Computed values

At the LAK on r²SCAN geometries level, an O atom (of a hydroxyl; neighbours Zn at 2.12 Å (which has 4 O), In at 2.29 Å (5 O), In at 2.60 Å (6 O); H at 0.986 Å; 0.99 Å from the defect) at interstitial H (charge +1; as a hydroxyl; nearest metals Zn at 2.6 Å, Zn at 2.6 Å, In at 2.8 Å, In at 2.9 Å and Ga at 3.2 Å) in InGaZnO4 in a low-density amorphous state at 5.24 g/cm³ (remark: such values missed their lab check; a learned potential made the glass) shows a ¹⁷O C_Q of -5.28 MHz and an electric field gradient asymmetry parameter of 0.37.
According to non-spin-polarized r²SCAN+rVV10//rev-vdW-DF2, the dissociation step *CCHCHCHCHCO → *CHCHCHCHC + *CO on the (111) facet of Rh (remark: the same calculation in rev-vdW-DF2 missed its lab check; these minima needn't be the lowest) has a forward barrier height from the neighboring reactant-side minimum to the saddle point of 0.234 eV and a barrier of the reverse reaction from the nearest minimum on the product side of the transition state of 1.558 eV.
According to binary-encounter-Bethe (BEB) theory on Hartree-Fock orbitals with an ωB97M-V threshold, gaseous FeCp(CO)2 (name: dicarbonyl(cyclopentadienyl)iron) (remark: not checked against measurements; Hartree-Fock's electronic state may differ from DFT's) has a total electron ionization cross section at 50 eV of 15.6 Å², a total electron ionization cross section at 70 eV of 17.3 Å², a total electron ionization cross section at 100 eV of 17.6 Å², a total electron ionization cross section at 200 eV of 15.0 Å², a total electron ionization cross section at 500 eV of 9.34 Å² and a total electron ionization cross section at 1000 eV of 5.82 Å².
According to transition-state theory on r²SCAN+rVV10, the reaction Si-O + HF → Si-F + H-O of one molecule with one Si-O bond in amorphous Hf2Si2O5N2 (at one 1.59 Å bond picked as typical, with the attacked Si bonded to 2 O and 2 N, and the leaving O to 1 Si and 1 Hf at an angle of 171° to the bond) (remark: not checked against measurements; a learned potential made the glass; other bonds change too; the search is unsure in glasses with a metal; rough, as the saddle's unstable mode wasn't resolved; the attacked bond doesn't fully break; no tunnelling or back reaction) has a lg r at 400 °C (reaction frequency r per bond in s⁻¹, gas uptake equilibrated at 1 bar) of 0.9 and a lg r at 900 °C (reaction frequency r per bond in s⁻¹, gas uptake equilibrated at 1 bar) of 3.0.
According to r²SCAN+rVV10, the band of the bend of SiH bonded to three Si (4 modes per cell) at the reacting site before the step Si-H* + HfCp(NMe2)3 → Si-Hf(C5H5)(NMe2)2* + HNMe2 on Si(100)-(2×1), with one H on each dimer atom (1.2 nm² cell) (remark: not checked against measurements; this method's intensities are noisy on Si and Ge, and weak ones by twofold or more) has a surface-normal component of the infrared intensity per cell of 1.5 km/mol.
According to B2GP-PLYP-D3(BJ)//ωB97X-D3(BJ), gaseous SiBr(OMe)3 (name: bromotrimethoxysilane) (remark: not checked against measurements) has a vertical IP of 10.60 eV and an adiabatic IE of 9.78 eV.
At the transition-state theory on ωB97M-V//r²SCAN+rVV10 level, the reaction C6H6N* + H* → aniline at a full inhibitor layer of aniline (bound by aniline + OH* → C6H6N* + H2O; 4.5 per nm²) on amorphous Al2O3 with 7.2 OH per nm² (1.11 nm² cell) (remark: r2SCAN+rVV10 missed its lab check on layers' densities and losses; one patch of a glass that a learned potential made; the slab has a lower form) shows an E_a(forward, 250 °C) in the Arrhenius rate law of 0.18 eV, a common logarithm of the forward-reaction rate coefficient in s⁻¹ at 250 °C of 11.0, a lg(k_rev/s⁻¹), T = 250 °C of 5.5, a −k_B d ln k_des/d(1/T) of the gaseous product at 250 °C of 1.73 eV and a lg(k_des/s⁻¹) for gaseous product desorption, T = 250 °C of 2.1.
At the HSE06 (relaxed in HSE06) + transition-state theory with r²SCAN prefactors level, missing oxygen atom in amorphous In-Ga-Zn oxide with In, Ga and Zn in the atomic ratio 3:2:1 (174-atom sample no. 8) (remark: a learned potential made the glass; not checked against measurements) shows a log10 of the effective defect diffusivity in cm²/s at 100 °C, Fermi level at the conduction band minimum, including trapping at charge 0 of -21.8, a log10 of the effective defect diffusivity in cm²/s at 200 °C, Fermi level at the conduction band minimum, including trapping at charge 0 of -17.6, a log10 of the effective defect diffusivity in cm²/s at 300 °C, Fermi level at the conduction band minimum, including trapping at charge 0 of -14.7 and a log10 of the effective defect diffusivity in cm²/s at 400 °C, Fermi level at the conduction band minimum, including trapping at charge 0 of -12.7.